Computed values

| Compound | Space group | Method | Result |
|---|---|---|---|
| tetragonal PrRu2P2 | I4/mmm | r2SCAN meta-GGA | interband ε2 (0.5 eV) 14; interband ε2 (0.75 eV) 20; interband ε2 (1 eV) 17; interband ε2 (1.25 eV) 11; interband ε2 (1.5 eV) 14; interband ε2 (2 eV) 12 |
| Mg2HfTa3N6 | C2/m | r2SCAN meta-GGA | calculated band gap 0.00 eV |